{"compound": "cubic Co17Ni12", "space_group": "I-43m", "method": "DFT-r2SCAN", "shear modulus μ [GPa]": 63, "Young's modulus E [GPa]": 172}
{"compound": "rhombohedral PbMgO3", "space_group": "R-3", "method": "DFT-r2SCAN", "shear modulus μ [GPa]": 66, "Young's modulus E [GPa]": 171}
{"compound": "orthorhombic ThMnSi2", "space_group": "Cmcm", "method": "DFT-r2SCAN", "shear modulus μ [GPa]": 73, "Young's modulus E [GPa]": 176}
{"compound": "monoclinic YCBr", "space_group": "C2/m", "method": "r2SCAN+rVV10", "shear modulus μ [GPa]": 18, "Young's modulus E [GPa]": 47}
{"compound": "monoclinic Ca7Sn16ReO32", "space_group": "Cm", "method": "DFT-r2SCAN", "shear modulus μ [GPa]": 37, "Young's modulus E [GPa]": 96}
{"compound": "Pr5UN6", "space_group": "C2/m", "method": "r2SCAN+rVV10", "shear modulus μ [GPa]": 94, "Young's modulus E [GPa]": 234}
{"compound": "orthorhombic La2Pd4Al3", "space_group": "Cmce", "method": "DFT-PBEsol", "shear modulus μ [GPa]": 34, "Young's modulus E [GPa]": 92}
{"compound": "orthorhombic CaCuIn2", "space_group": "Cmcm", "method": "DFT-PBEsol", "shear modulus μ [GPa]": 36, "Young's modulus E [GPa]": 91}
{"compound": "NaYP2O7", "space_group": "P21", "method": "DFT-r2SCAN", "shear modulus μ [GPa]": 26, "Young's modulus E [GPa]": 62}
{"compound": "monoclinic PtPbBi", "space_group": "P2/m", "method": "DFT-r2SCAN", "shear modulus μ [GPa]": 20, "Young's modulus E [GPa]": 56}
{"compound": "monoclinic Sn5Te6", "space_group": "C2/m", "method": "r2SCAN+rVV10", "shear modulus μ [GPa]": 17, "Young's modulus E [GPa]": 45}
{"compound": "Pd5Au3", "space_group": "Cmmm", "method": "DFT-r2SCAN", "shear modulus μ [GPa]": 42, "Young's modulus E [GPa]": 117}
{"compound": "orthorhombic BaCu3O4", "space_group": "Cmmm", "method": "r2SCAN+U", "shear modulus μ [GPa]": 41, "Young's modulus E [GPa]": 107}
{"compound": "monoclinic SrHf15Si16", "space_group": "Cm", "method": "DFT-r2SCAN", "shear modulus μ [GPa]": 91, "Young's modulus E [GPa]": 227}
{"compound": "tetragonal YOF", "method": "DFT-r2SCAN", "shear modulus μ [GPa]": 57, "Young's modulus E [GPa]": 150}
{"compound": "rhombohedral CaHf(BO3)2", "space_group": "R-3", "method": "r2SCAN+rVV10", "shear modulus μ [GPa]": 63, "Young's modulus E [GPa]": 162}
{"compound": "tetragonal ordered Mg0.25Hg0.25Cd0.5Se", "space_group": "I-42m", "method": "r2SCAN+rVV10", "shear modulus μ [GPa]": 15, "Young's modulus E [GPa]": 40}
{"compound": "monoclinic Ti5VC3", "space_group": "C2/m", "method": "DFT-r2SCAN", "shear modulus μ [GPa]": 50, "Young's modulus E [GPa]": 135}
{"compound": "trigonal Ti9O2N4", "space_group": "P-3c1", "method": "DFT-r2SCAN", "shear modulus μ [GPa]": 139, "Young's modulus E [GPa]": 347}
{"compound": "hexagonal AgCuGa2O4", "space_group": "P-6m2", "method": "r2SCAN+rVV10", "shear modulus μ [GPa]": 53, "Young's modulus E [GPa]": 145}
{"compound": "orthorhombic Zr2NbC3", "space_group": "Pnma", "method": "DFT-r2SCAN", "shear modulus μ [GPa]": 192, "Young's modulus E [GPa]": 461}
{"compound": "Cu4GaP10", "space_group": "R3m", "method": "DFT-r2SCAN", "shear modulus μ [GPa]": 44, "Young's modulus E [GPa]": 114}
{"compound": "orthorhombic Ag2HgGeTe2S2", "space_group": "Pmn21", "method": "r2SCAN+rVV10", "shear modulus μ [GPa]": 14, "Young's modulus E [GPa]": 38}
{"compound": "orthorhombic Na2CdF4", "space_group": "Pbam", "method": "r2SCAN+rVV10", "shear modulus μ [GPa]": 23, "Young's modulus E [GPa]": 61}